## Σ5 (210)[001] symmetric tilt GB in CsCl-type RuAl with Mo on Al sites, solute coverage 0.84 atoms/nm²
DFT (r2SCAN) results
remark: the solute's site lies off the boundary plane
nearest-neighbor Mo-Ru distance (shortest): 2.55 Å
nearest-neighbor Mo-Al distance (shortest): 2.86 Å
dilation normal to the GB plane relative to the clean GB: 0.02 Å